Pd21Ru3Y8 in Fm-3m; r²SCAN; density: 9.83 g/cm³; energy above competing phases: 81 meV/atom; cohesive energy: 5.04 eV/atom; states at Fermi level: 0.48 per eV per atom
KBC6H2 in C2/m; r²SCAN; density: 1.46 g/cm³; energy above competing phases: 106 meV/atom; cohesive energy: 5.83 eV/atom
MnNiF8 in Imm2; r2SCAN+rVV10; density: 4.12 g/cm³; cohesive energy: 3.66 eV/atom
BiY2RbTe2 in P-3m1; r2SCAN+rVV10; density: 5.77 g/cm³; cohesive energy: 4.33 eV/atom